Computed values

Compound, Symmetry, System, Functional, Remark, Result
NiCoW2, Fm-3m, P = 6 GPa, GGA-PBEsol, -, D(E) averaged from about 0.2 eV below to about 0.2 eV above E_F 1.502 states/eV per atom
Zn2Pb4SeTe5, Pm, (010) in-plane biaxial strain of -2.4%, PET-MAD-S 1.6 (machine-learned potential), -, strain energy per atom 6.474 meV per atom; half-trace of the in-plane stress tensor (compression negative) -1.307 GPa
Mg4As2O9, P-3, P = 8 GPa, r²SCAN, -, effective mass of electrons 0.41 m0
rutile-type iridium oxide, -, uniaxial [001] strain of -2%, GGA-PBEsol, -, wavenumber of the lowest-lying optical phonon at the Brillouin zone centre (negative if imaginary) 168.5 cm^-1
Ti3ZrO8, Cmmm, (010) in-plane biaxial strain of -2.4%, rigid-ion Morse (force field), -, strain energy per atom 25.10 meV per atom; half-trace of the in-plane stress tensor (compression negative) -15.98 GPa
FeRu, Fd-3m, -, DFT-LDA, not the ground state, D(E) averaged from about 0.4 eV below to about 0.4 eV above E_F 1.407 states/eV per atom; largest on-site spin moment 0.000 μ_B
MgZnSnO4, Imma, at 1.5 GPa, GGA-PBEsol, -, cell length a 6.031 Å; lattice parameter b 6.223 Å; unit cell dimension c 8.670 Å; ρ_calc 5.561 g cm⁻³; avg. NN distance r_NN 2.016 Å; distance from zinc to the closest atom in its first coordination shell 2.099 Å
beta-silicon nitride, -, starting from the P63 structure, PBE+D3(BJ), doubtful: it includes the strain energy of another functional's geometry, relative energy vs. the I-43d polymorph -74.25 meV per atom